{"formula": "W3Al2Si4", "sg": "C2", "xc": "vdW-DF3-opt1", "DOS within ~0.2 eV of EF [states/eV per atom]": 0.412}
{"formula": "VPSe", "sg": "Immm", "xc": "PBEsol", "polycrystalline longitudinal sound velocity [km s⁻¹]": 6.610, "aggregate shear-wave velocity VS [km s⁻¹]": 3.954, "ΘD (elastic) [K]": 530.2}
{"formula": "BaSrMg", "sg": "Imma", "case": "on the lattice of BaCaMg", "xc": "vdW-DF2", "DOS within ~0.2 eV of EF [states/eV per atom]": 1.236}
{"formula": "TaIrRhNi", "sg": "Pmmm", "case": "lattice fixed to that of HfIrRhNi", "xc": "LDA", "DOS within ~0.2 eV of EF [states/eV per atom]": 0.813, "average vF [10⁵ m/s]": 2.864, "largest local spin magnetic moment μ_spin [μB]": 0.000}